DFT results

Hf$_{2}$TiSnC$_{4}$ (P3m1); B3LYP (remark: doubtful: the k-points may have missed a band edge, or a crossing of bands); calculated electronic band gap: 2.28 eV